DFT results

triclinic GaNbWS5 (space group No. 1), non-spin-polarized by r²SCAN+rVV10 -> formation energy -0.97 eV per atom